TbGaAs (P-6m2) / LDA / magnetization M 2.17 μB per atom
GeN2OSi (Cm) / PBE / theoretical E_gap 3.31 eV
AlTa (Pm-3m) / WC / enthalpy of formation 0.10 eV atom⁻¹; vs lab value: AlTa (phase not stated): formation enthalpy = -19.2 kcal/mol, or -0.416 eV/atom (298 K)
CdClHgP (Pmm2) / MACE-MPA-0 (machine-learned potential) / cell volume per atom 29.4 Å3/atom